Computed values

| Compound | Symmetry | System | Method | Conduction band minimum below the vacuum level [eV] |
|---|---|---|---|---|
| ordered Mg0.5Zn0.5O | Pmc21, No. 26 | (010) surface, 22.4 Å slab | optB88-vdW | 3.24 |